formula	space group	system	theory	density [g/cm³]	mean distance to the nearest neighbour [Å]	mean distance from the S site to its first shell of neighbours [Å]
TaVS$_5$	Pm, no. 6	at 9 GPa	DFT (LDA)	5.883	2.245	2.331